LiCaBi in F-43m by PBE → formation energy -0.67 eV atom⁻¹
fluorite-type LuH2 by r2SCAN → formation energy -0.76 eV atom⁻¹ [experiment: formation enthalpy = -208 kJ/mol]
trigonal CsPbBiF6 (cesium lead bismuth fluoride) in P3m1 by PBE0 → formation energy -2.52 eV atom⁻¹
TlClO2 in P-421m by r2SCAN+rVV10 → formation energy -0.27 eV atom⁻¹
Fe(OH)3·H2O in P1 by r2SCAN+U+rVV10 → formation energy -1.21 eV atom⁻¹
La2Mn7O10 in P-1 by r2SCAN+U → formation energy -2.33 eV atom⁻¹
orthorhombic K2CoH5 (potassium cobalt hydride) in Fmm2 by r2SCAN → formation energy -0.05 eV atom⁻¹
TlLuSe2 in R-3m by r2SCAN+rVV10 → formation energy -1.55 eV atom⁻¹
monoclinic intermetallic Cs2SrSn4 in C2/m by r2SCAN → formation energy -0.46 eV atom⁻¹
Na3AgS2 in Ibam by PBE → formation energy -0.88 eV atom⁻¹
tetragonal TlAuF4 (thallium gold fluoride) in I4/mcm by HSE06 → formation energy -1.46 eV atom⁻¹
trigonal Ti6Sb2N in P-3m1 by r2SCAN → formation energy -0.81 eV atom⁻¹